| Formula | Case | Theory | Fractional contribution of the defect's aluminum atom to the kinetic energy of the mode | Mode kinetic energy fraction on O at 1.78 Å from the defect's Al | KE(O)/KE(mode) for O at 1.80 Å from defect Al (higher ratio of 2 such atoms) | Proportion of the vibrational mode's kinetic energy carried by an O neighbour 1.80 Å away from the Al of the defect (lesser share of 2 such neighbours) | Mode kinetic energy fraction on O at 1.81 Å from the defect's Al | Inclination to the c axis of the motion of the aluminum atom in the defect [deg] |
|---|---|---|---|---|---|---|---|---|
| A-type La2O3 | (Al_La + Y_La) complex, charge 0, C1 but nearly Cs symmetry, local vibrational mode: the highest of 4, mainly a stretch of O-Al | r2SCAN meta-GGA | 0.43 | 0.39 | 0.04 | 0.04 | 0.04 | 65 |